Calculated properties

We ran the study of a defect in DD-RSH-CAM (with r²SCAN+rVV10's lattice and size correction) on a hydrogen interstitial defect (H_i) in Na3Cd2TaO6 in #12 and found that its H⁺ interstitial formation energy for EF at the top of the valence band (DD-RSH-CAM, chemical potential set by H2 gas) is -2.88 eV.

When SrAs2Te in #63 is calculated with r²SCAN+rVV10, the mean atomic volume is 30.1 Å³ per atom.

We ran r2SCAN meta-GGA on Ba6NiGe14Si9O54 in P3 and found that its mean atomic volume is 13.5 Å³ per atom.

We ran r2SCAN meta-GGA on Ca2TiO4 in Pbca and found that its mass per unit volume is 3.68 g/cc, its energy above the lowest-energy combination of other phases is 23 meV/atom and its cohesive energy (E_coh) is 6.25 eV per atom.

When the (11-20) face of K6Bi2O in #148 is calculated with r2SCAN meta-GGA (remark: on (11−20), nearest to K), the kinetic barrier to dissociative adsorption of H2 gas with the r2SCAN meta-GGA is 0.02 eV.

We ran r2SCAN meta-GGA on YCuS2 in P3m1 and found that its mass per unit volume is 4.45 g/cc and its cohesive energy (E_coh) is 5.07 eV per atom.

We ran the study of a defect in DD-RSH-CAM (with r²SCAN's lattice and size correction) on O vacancy in Li4Mg24Zn8Hf3O40 in P1 and found that its DD-RSH-CAM depth of the defect's deepest level from the nearer band edge is 2.74 eV and its anion vacancy donor level below the conduction band minimum (DD-RSH-CAM) is 2.56 eV.

We ran r2SCAN meta-GGA on NiCuSn2 in #164 and found that its bulk modulus K is 107 GPa.

We ran r2SCAN meta-GGA on W3Cu2SiC in Fd-3m and found that its net magnetic moment μ is 0.00 μB/atom.

We ran DFT (PBEsol) on SrLaAlGeO6 in #99 and found that its bulk modulus K is 190 GPa.

When Cs3Mg2ZnAs3 in Pmmn is calculated with HSE06+D3, the calculated min. direct gap is 1.47 eV, the bandgap calculated with spin–orbit coupling (SOC) is 1.30 eV, the mass per unit volume is 4.92 g/cc and the energy above the lowest-energy combination of other phases is -1 meV/atom.

When Ni11Fe2O14 in #2 is calculated with HSE06 hybrid DFT, the mean atomic volume is 9.4 Å³ per atom.